compound, space group, system, functional, surface energy γ [J/m^2]
(211)-oriented Y16Al15TiO48 surface, "P-1, no. 2", -, DFT (r2SCAN), 1.77
Cr2B, Fddd, (131) surface, DFT (r2SCAN), 3.22